Q: What does transition-state theory with Eckart tunneling on ωB97M-V//ωB97X-D3(BJ) give for the abstraction SiH2I2(g) + GeH3(g) → SiH2I(g) + GeH3I(g)?
A: The log10 P_rxn (per collision, T = 100 °C, high-pressure limit) is -8.0, the log10 P_rxn (per collision, T = 200 °C, high-pressure limit) is -7.1, the log10 P_rxn (per collision, T = 300 °C, high-pressure limit) is -6.4 and the log10 P_rxn (per collision, T = 400 °C, high-pressure limit) is -6.0.

Q: What does transition-state theory with Eckart tunneling on ωB97M-V//ωB97X-D3(BJ) give for the gas-phase proton-transfer reaction Pt(CH3O)Cl(CO)2 + CH3OH → Pt(CH3O)2(CO)2 + HCl (remark: this method missed its lab check on rates; a lower saddle may exist)?
A: The log10 P_rxn (per collision, T = 100 °C, high-pressure limit) is -13.3, the log10 P_rxn (per collision, T = 200 °C, high-pressure limit) is -11.5, the log10 P_rxn (per collision, T = 300 °C, high-pressure limit) is -10.4 and the log10 P_rxn (per collision, T = 400 °C, high-pressure limit) is -9.7.

Q: What does transition-state theory with Eckart tunneling on ωB97M-V//ωB97X-D3(BJ) give for the gas-phase protolysis Sn(CH3O)3Cl + CH3OH → Sn(CH3O)4 + HCl (remark: this method missed its lab check on rates)?
A: The log10 P_rxn (per collision, T = 100 °C, high-pressure limit) is -11.0, the log10 P_rxn (per collision, T = 200 °C, high-pressure limit) is -9.8, the log10 P_rxn (per collision, T = 300 °C, high-pressure limit) is -9.1 and the log10 P_rxn (per collision, T = 400 °C, high-pressure limit) is -8.5.

Q: What does transition-state theory with Eckart tunneling on ωB97M-V//ωB97X-D3(BJ) give for the gas-phase proton-transfer reaction Ta(CH3)3(NH2)Cl + NH3 → Ta(CH3)3(NH2)2 + HCl (remark: this method missed its lab check on rates; a lower saddle may exist)?
A: The log10 P_rxn (per collision, T = 100 °C, high-pressure limit) is -14.1, the log10 P_rxn (per collision, T = 200 °C, high-pressure limit) is -12.1, the log10 P_rxn (per collision, T = 300 °C, high-pressure limit) is -10.8 and the log10 P_rxn (per collision, T = 400 °C, high-pressure limit) is -9.8.

Task: estimate the transition-state theory with Eckart tunneling on ωB97M-V//ωB97X-D3(BJ) result for the gas-phase proton-transfer reaction NbCl5 + HBr → NbBrCl4 + HCl (remark: this method missed its lab check on rates).
Answer: log10 P_rxn (per collision, T = 100 °C, high-pressure limit) -7.1, log10 P_rxn (per collision, T = 200 °C, high-pressure limit) -6.4, log10 P_rxn (per collision, T = 300 °C, high-pressure limit) -5.9 and log10 P_rxn (per collision, T = 400 °C, high-pressure limit) -5.5

Task: estimate the transition-state theory with Eckart tunneling on ωB97M-V//ωB97X-D3(BJ) result for the ligand redistribution WH(CH3)5(g) + SiH4(g) → WH2(CH3)4(g) + SiH3CH3(g) (remark: not checked against measurements).
Answer: log10 P_rxn (per collision, T = 100 °C, high-pressure limit) -10.5, log10 P_rxn (per collision, T = 200 °C, high-pressure limit) -9.5, log10 P_rxn (per collision, T = 300 °C, high-pressure limit) -8.8 and log10 P_rxn (per collision, T = 400 °C, high-pressure limit) -8.3

Task: estimate the transition-state theory with Eckart tunneling on ωB97M-V//ωB97X-D3(BJ) result for the gas-phase reaction MoCl5 + Si(OH)(NH2)3 → Mo(OSi(NH2)3)Cl4 + HCl (second reactant: a molecular model of a silanol on nitride; surface modeled: silicon nitride) (remark: not checked against measurements; another of the model's groups binds in the highest saddle, which may lie too low; overstated, as the saddle lies below the reactants).
Answer: log10 P_rxn (per collision, T = 100 °C, high-pressure limit) -2.4, log10 P_rxn (per collision, T = 200 °C, high-pressure limit) -3.5, log10 P_rxn (per collision, T = 300 °C, high-pressure limit) -4.3 and log10 P_rxn (per collision, T = 400 °C, high-pressure limit) -4.7

Q: What does transition-state theory with Eckart tunneling on ωB97M-V//ωB97X-D3(BJ) give for the gas-phase reaction of (η5-C5H5)In with CH3CH2OH to form In(CH3CH2O) and C5H6 (remark: this method missed its lab check on rates)?
A: The log10 P_rxn (per collision, T = 100 °C, high-pressure limit) is -13.5, the log10 P_rxn (per collision, T = 200 °C, high-pressure limit) is -11.7, the log10 P_rxn (per collision, T = 300 °C, high-pressure limit) is -10.5 and the log10 P_rxn (per collision, T = 400 °C, high-pressure limit) is -9.6.

Task: estimate the transition-state theory with Eckart tunneling on ωB97M-V//ωB97X-D3(BJ) result for the gas-phase protolysis SiClF2CH3 + HF → SiClF3 + CH4 (remark: this method missed its lab check on rates).
Answer: log10 P_rxn (per collision, T = 100 °C, high-pressure limit) -25.1, log10 P_rxn (per collision, T = 200 °C, high-pressure limit) -20.8, log10 P_rxn (per collision, T = 300 °C, high-pressure limit) -18.0 and log10 P_rxn (per collision, T = 400 °C, high-pressure limit) -16.0

Task: estimate the transition-state theory with Eckart tunneling on ωB97M-V//ωB97X-D3(BJ) result for the gas-phase ligand exchange TaBr5 + SiH(CH3)3 → TaHBr4 + SiBr(CH3)3 (remark: not checked against measurements).
Answer: log10 P_rxn (per collision, T = 100 °C, high-pressure limit) -11.3, log10 P_rxn (per collision, T = 200 °C, high-pressure limit) -10.1, log10 P_rxn (per collision, T = 300 °C, high-pressure limit) -9.3 and log10 P_rxn (per collision, T = 400 °C, high-pressure limit) -8.8

Task: estimate the transition-state theory with Eckart tunneling on ωB97M-V//ωB97X-D3(BJ) result for the oxidative-addition channel of the gas-phase Ir(acac)(CO)2 + H2S reaction leading to IrH(acac)(SH)(CO)2 (acac: acetylacetonate) (remark: this method missed its lab check on rates; may be far slower at low pressure).
Answer: log10 P_rxn (per collision, T = 100 °C, high-pressure limit) -15.9, log10 P_rxn (per collision, T = 200 °C, high-pressure limit) -13.4, log10 P_rxn (per collision, T = 300 °C, high-pressure limit) -11.7 and log10 P_rxn (per collision, T = 400 °C, high-pressure limit) -10.5

Q: What does transition-state theory with Eckart tunneling on ωB97M-V//ωB97X-D3(BJ) give for the gas-phase proton-transfer reaction SiF3I + HI → SiF2I2 + HF (remark: this method missed its lab check on rates)?
A: The log10 P_rxn (per collision, T = 100 °C, high-pressure limit) is -28.6, the log10 P_rxn (per collision, T = 200 °C, high-pressure limit) is -23.3, the log10 P_rxn (per collision, T = 300 °C, high-pressure limit) is -19.9 and the log10 P_rxn (per collision, T = 400 °C, high-pressure limit) is -17.5.